Calculated properties

When interstitial H in the HfO2/Si(001) interface region (7.9 Å deep on the Si side of interface 2, lower Si(001)/HfO2, 2 Si bonds at q = +1, 1 Si bonds at q = -1) is calculated with HSE06 (remark: one site in one model; this method missed its lab check), the Fermi contact coupling of 29Si at the atom carrying the most spin, charge state 0 is -141.0 MHz.